| Crystal | Space group | System | Functional | Remark | Result |
|---|---|---|---|---|---|
| Na2CuP2O7 | C2/c | - | r2SCAN and HSE06 | - | static dielectric constant 5 |
| LaAuAl$_3$ | #107 | - | DFT-r2SCAN | - | phonon energy below which half of the resistivity at 77 K lies 11 meV |
| Ru$_2$SbAs$_3$ | #6 | - | HSE06 + spin-orbit coupling | - | undoped conductivity over relaxation time (third, 300 K) 6.2e-06 ×10¹⁸ per Ω m s; undoped conductivity over relaxation time (third, 600 K) 0.012 ×10¹⁸ per Ω m s; undoped conductivity over relaxation time (third, 900 K) 0.20 ×10¹⁸ per Ω m s |
| AgGe2BO6 | C2/c | holes | HSE06 + spin-orbit coupling | The holes are so heavy that they may hop rather than move in bands, which the calculation assumes | Seebeck coefficient at 900 K (doping 1e+18 per cm³) 850 μV/K; Seebeck coefficient at 900 K (doping 1e+19 per cm³) 651 μV/K; Seebeck coefficient at 900 K (doping 1e+20 per cm³) 453 μV/K; Seebeck coefficient at 900 K (doping 1e+21 per cm³) 251 μV/K |